DFT results

Calculations on a surface Al atom (bonded to 4 O; 1.7 Å below the surface's top heavy atom; one of 7 alike) of OH-terminated α-Al₂O₃(0001) with terminal and bridging OH densities of 5.1 and 5.1 nm⁻², respectively with HSE06 ΔSCF on r²SCAN+rVV10 geometries yield an aluminum 2p3/2 core-electron binding energy shift (ΔCEBE) from the same level in the substrate of -0.33 eV.